First-principles data

1. ordered Zn0.5Cd0.5S0.75Se0.25 in Pmm2, orthorhombic: DFT-r2SCAN volume 23.0 Å³ per atom
2. Ti6CuGa2 in P-62m, hexagonal: DFT-r2SCAN volume 16.1 Å³ per atom
3. Pd4Ag in R-3m, rhombohedral: EAM (force field) volume 15.1 Å³ per atom
4. diiron carbide in Pbcm, orthorhombic: DFT-PBEsol volume 8.7 Å³ per atom
5. LaCuAg3Si2 in Pm, monoclinic: PET-OMAD-S (machine-learned potential) volume 17.6 Å³ per atom
6. KLiMgO2 in C2/m: DFT-HSE06 volume 13.0 Å³ per atom
7. MnPdAl2 in P4/mmm, tetragonal: DFT-PBEsol volume 13.4 Å³ per atom
8. Sc3Ir2Co in Cmmm, orthorhombic: DFT-r2SCAN volume 16.3 Å³ per atom
9. HgZn4STe4 in R3m: PET-OMat-S (machine-learned potential) volume 29.0 Å³ per atom
10. CaRu2BSn2 in P4/mmm, tetragonal: PET-OMat-S (machine-learned potential) volume 18.7 Å³ per atom
11. Hf3ZrSn2S4Se8 in Cm: r²SCAN+D3(BJ) volume 24.5 Å³ per atom
12. BiSO in I4/mmm, tetragonal: r²SCAN+D3(BJ)-ATM volume 18.7 Å³ per atom